| Formula | Space group | Case | Functional | Remark | Result | experiment |
|---|---|---|---|---|---|---|
| dehydroxylated pyrophyllite (Al2Si4O11) | P-1 | - | HSE | - | calculated least direct gap 6.12 eV | - |
| La2Cu4Zn5 | Fmmm | (011) surface plane | r²SCAN | - | work function 3.23 eV | - |
| Rh4Pd5 | I4/mmm | (110) surface | r²SCAN | - | surface energy 1.97 J/m² | - |
| In2BAs3O12 | P63/m | - | r²SCANh | - | volume 13.6 Å³ per atom | - |
| DyRu2B | P6222 | - | r²SCAN | - | density 10.19 g/cm³; energy above competing phases 209 meV/atom; states at Fermi level 0.68 per eV per atom | - |
| Pd4Cu3Al2 | P-3m1 | (0001) surface plane | r²SCAN | - | surface energy 1.66 J/m² | - |
| InGa3O6 | Cm | - | r²SCANh | - | formation energy -2.03 eV per atom | - |
| Ruddlesden–Popper Sr3Ti2O7 | I4/mmm | temperature: 300, mass of: Ti, mass: 118.7 | Boltzmann equation in r²SCAN, with Ti's mass set to 118.7 | - | share of the lattice thermal conductivity that is tunnelling between modes at 300 K by the Boltzmann equation in r2SCAN, with one element's mass changed 16.50 %; share of the heat-carrying phonons' scattering that is by four-phonon collisions at 300 K by the Boltzmann equation in r2SCAN, with one element's mass changed 16.4 %; free path beyond which half of the heat is carried at 300 K by the Boltzmann equation in r2SCAN, with one element's mass changed 4.7 nm; lattice thermal conductivity along a at 300 K by the Boltzmann equation in r2SCAN, with one element's mass changed 5.01 W/(m K); lattice thermal conductivity along b at 300 K by the Boltzmann equation in r2SCAN, with one element's mass changed 5.01 W/(m K); lattice thermal conductivity along c at 300 K by the Boltzmann equation in r2SCAN, with one element's mass changed 2.75 W/(m K) | - |
| ZrOTe | P4/nmm | temperature: 300 | Boltzmann equation in the hybrid HSE06+D3 | - | mean lattice thermal conductivity at 300 K by the Boltzmann equation in HSE06 11.32 W/(m K); lattice thermal conductivity in its worst direction at 300 K by the Boltzmann equation in HSE06 2.81 W/(m K); ratio of the best direction's lattice thermal conductivity to the worst's at 300 K by the Boltzmann equation in HSE06 5.54; mean width of the phonons, as a share of their frequency, at 300 K by the Boltzmann equation in HSE06 1.27 %; share of the lattice thermal conductivity that is tunnelling between modes at 300 K by the Boltzmann equation in HSE06 0.93 % | - |
| sphalerite zinc selenide | - | - | r²SCAN | - | electronic permittivity by r2SCAN 6.40 | electronic permittivity 5.7 |
| HgIn2GeAs4 | I-42m | - | Boltzmann equation in r²SCAN+rVV10 | without scattering by electrons; metallic, and in good metals electrons carry most of the heat; the lattice part leaves out scattering by electrons, so may be too high | ratio of the best direction's lattice thermal conductivity to the worst's at 300 K by the Boltzmann equation in r2SCAN 1.05; lattice thermal conductivity in its worst direction at 300 K by the Boltzmann equation in r2SCAN 3.31 W/(m K); mean lattice thermal conductivity at 300 K by the Boltzmann equation in r2SCAN 3.41 W/(m K); mean lattice thermal conductivity in r2SCAN with dispersion forces at 300 K in grains of 20 nm 1.17 W/(m K) | - |
| LaGaTe2 | R-3m | - | HSEsol | - | net magnetic moment 0.00 μB per atom | - |